Computed values

1. Ba1 F6 Si1 in Fm-3m, (110) facet, 6.0 Å film: rev-vdW-DF2 valence band maximum below the vacuum level 7.98 eV
2. Ga1 S8 V4 in F-43m, (001) facet, 4.8 Å film: r2SCAN+rVV10 (remark: doubtful) valence band maximum below the vacuum level 5.35 eV
3. P1 Rb1 Zn1 in P-6m2, (11-20) facet, 12.2 Å film: HSE06 valence band maximum below the vacuum level 3.75 eV
4. Ag1 In1 S2 in Pmn2₁, (100) facet, 6.2 Å film: r2SCAN+D4 valence band maximum below the vacuum level 5.92 eV
5. Ba1 Bi1 Li1 in P6₃/mmc, (11-20) facet, 5.0 Å film: vdW-DF-cx valence band maximum below the vacuum level 2.41 eV
6. orthorhombic perovskite CaHfS₃, (100) facet, 7.0 Å film: HSE06 valence band maximum below the vacuum level 6.53 eV
7. Br2 Cs1 F2 Rb1 in I4mm, (100) facet, 8.3 Å film: HSEsol+SOC valence band maximum below the vacuum level 5.44 eV
8. Ba5 S1 Se4 in Immm, (100) facet, 9.2 Å film: HISS valence band maximum below the vacuum level 4.71 eV